First-principles data

We ran GGA-PBE on trigonal GaAlNAs (space group P3m1, #156) and found that its lattice constant a is 3.617 Å and its lattice constant c is 6.025 Å. We ran GGA-PBEsol on germanium on the aluminum site (Ge_Al) (site 1 of 5) in trigonal InAl5N6 (space group P3m1, #156) (Ge doping level: 20%) and found that its lattice constant a is 3.192 Å, its lattice constant c is 15.90 Å, its mean distance from the doped site to its 4 nearest neighbours is 1.936 Å and its change in volume per atom is 3.977 %. We ran GGA-PBE on oxygen on the nitrogen site (O_N) (site 4 of 4) in rhombohedral Ga5AlN6 (space group R3, #146) (O doping level: 8.33%) and found that its lattice constant a is 5.578 Å, its lattice constant c is 15.75 Å, its mean distance from the doped site to its 4 nearest neighbours is 2.037 Å and its change in volume per atom is 1.905 %. When rock-salt ZrC (space group Fm-3m, #225) is calculated with GGA-PBEsol, the lattice constant a is 4.671 Å, the density is 6.728 g/cm³, the mean distance to the nearest neighbour is 2.336 Å and the mean distance from Zr to its 6 nearest neighbours is 2.336 Å. In experiments on it, a = 4.698 Å (B1 (NaCl), MC_x) and the density is 6.73 g/cm³ (cubic, 293 K). When orthorhombic HfNb2MnP2 (space group Pmn21, #31) is calculated with GGA-PBEsol, the lattice constant a is 3.457 Å, the lattice constant b is 6.551 Å, the lattice constant c is 7.824 Å, the density is 9.019 g/cm³, the mean distance to the nearest neighbour is 2.480 Å and the mean distance from Hf to its 6 nearest neighbours is 2.562 Å. We ran GGA-PBE on nickel on the cobalt site (Ni_Co) in calcite-type CoCO3 (1-in-8 replacement) and found that its lattice constant a is 4.681 Å, its lattice constant c is 15.00 Å, its mean distance from the doped site to its 6 nearest neighbours is 2.101 Å and its change in volume per atom is -0.425 %. We ran GGA-PBE on rhombohedral Pb2SeTe (space group R-3m, #166) and found that its lattice constant a is 4.511 Å, its lattice constant c is 22.10 Å, its density is 7.945 g/cm³, its mean distance to the nearest neighbour is 3.157 Å and its shortest distance between two atoms is 3.123 Å. When trigonal AgIn (space group P3m1, #156) is calculated with GGA-PBE, the lattice constant a is 3.187 Å, the lattice constant c is 9.988 Å, the density is 8.419 g/cm³, the mean distance to the nearest neighbour is 2.973 Å and the shortest distance between two atoms is 2.892 Å.